First-principles data

bare monoclinic HfO2(001), surface Hf atom (bonded to 6 O, and to S of the adsorbate; 1.0 Å below the adsorbate-free surface's top heavy atom) beside reacted EtSH (split into C2H5S (on Hf) and H (on O)), coverage 0.95 per nm²
functional: HSE06 ΔSCF on r²SCAN+rVV10 geometries
remark: its lab check passed, but had no case like this; the surface is metastable, as it has a lower form; its calibration, in a metal, may not carry over; other products may be lower; less sure for a transition metal in a compound
hafnium 4f7/2 ionisation energy referred to the adsorbate-free surface's vacuum level after calibration against a single measured line: 22.26 eV